Calculated properties

Calculations on an O atom (bonded to 1 In and 3 Zn; 3.38 Å from the defect) at an O vacancy (charge +2; the missing O was bonded to 2 Ga and 1 Zn; nearest metals Zn at 1.8 Å, Ga at 2.2 Å, Ga at 2.3 Å, Zn at 2.9 Å and Zn at 3.4 Å) in amorphous InGaZnO4 with LAK on r2SCAN geometries (remark: such values missed their lab check; a learned potential made the glass) yield a ¹⁷O quadrupolar coupling constant C_Q of -2.34 MHz. Calculations on an O atom (bonded to 1 In and 3 Zn at 1.89 to 2.18 Å) in amorphous In-Ga-Zn oxide (In:Ga:Zn = 4:2:3) (defect-free, quenched sample 3) with HSE06 on r2SCAN geometries (remark: such values missed their lab check; a learned potential made the glass) yield a ¹⁷O quadrupolar coupling constant C_Q of 2.45 MHz. Calculations on an O atom (bonded to 2 In and 2 Zn; 3.50 Å from the defect) at an O vacancy holding one H (charge +1; as H on metal; the missing O was bonded to 4 In; nearest metals In at 2.1 Å, In at 2.2 Å, In at 2.2 Å, In at 2.4 Å and Zn at 3.5 Å) in a-In-Zn-O (cation ratio In:Zn = 1:1) with r²SCAN (remark: such values missed their lab check; a learned potential made the glass) yield a ¹⁷O quadrupolar coupling constant C_Q of -4.29 MHz and a quadrupolar asymmetry parameter η_Q of 0.66.